## tetragonal sodium zinc arsenate (I-4)
GGA-PBEsol results
static dielectric constant ε_0: 6.2

## Y2AlN3 (Immm), +0.8% biaxial strain in the (010) plane
r²SCAN results
average volume per atom: 12.9 Å^3/atom

## rhombohedral vanadium diboride (R-3m), -1.6% uniaxial strain along [0001]
vdW-DF3-opt1 results
average DOS within approximately ±0.2 eV of the Fermi level: 0.192 states/eV per atom

## orthorhombic HfPdNiCu (Pmmm)
r2SCAN+rVV10 results
average DOS within approximately ±0.2 eV of the Fermi level: 0.710 states/eV per atom
mean Fermi velocity ⟨v_F⟩: 3.070 10⁵ m/s

## monoclinic CdN6 (C2)
r²SCAN results
remark: without LO-TO splitting
maximum zone-center phonon frequency (no LO-TO splitting): 2187 1/cm

## Sc4SnN2S (P-6m2)
r²SCAN results
electron-phonon resistivity at 300 K: 24.5 μΩ cm

## orthorhombic Cu3Sn (Immm)
r²SCAN results
average DOS within approximately ±0.4 eV of the Fermi level: 0.237 states/eV per atom

## monoclinic W3Mo5 (C2)
EAM (force field) results
lowest zone-center optical phonon frequency (negative if imaginary): 132.9 1/cm